Calculated properties

compound	space group	theory	remark	mixing energy relative to Ba$_{4}$SeTe$_{3}$ and Sr$_{4}$SeTe$_{3}$ in the Cmmm structure [meV/atom]
BaSr3SeTe3	Amm2	HSEsol	doubtful: it includes the strain energy of another functional's geometry	5.115